Simulation summary

r²SCAN predicts that In at the Σ13 (320)[001] STGB in fcc Cu (one Cu atom replaced by solute per 0.69 nm² of GB, 1.7 Å from the boundary plane) (remark: this method missed its lab check) has a segregation energy from substitutional solution in bulk copper (negative when the solute is bound) of -0.49 eV.

r²SCAN predicts that Ag at the Cu(111)/3C-SiC(111) coincidence interface with Si-terminated SiC (substitutional solute on the Cu sublattice at 1.0 Å from the interfacial plane, 0.72 nm² per solute, 13:9 supercell matching, rotation 13.9°, in-plane strain in SiC of -1.4% and -1.4%) (remark: not checked against measurements; an idealized interface, with no sites tried inside the SiC) has a segregation energy from substitutional solution in bulk copper (negative when the solute is bound) of -0.06 eV.